Computed values

- DyNiSb2 (P4/nmm, tetragonal), (100) face, 4.3 Å slab: PET-OMat-S (machine-learned potential) surface energy γ 0.69 J/m²
- C6Si3Ta2Ti (P3m1, trigonal), neutral antisite Ti on the Ta sublattice (site 1 of 2), 36-atom host supercell, chemical potentials taken from the elemental phases: SG4 (remark: doubtful: it includes the strain energy of another functional's geometry) defect formation energy -0.49 eV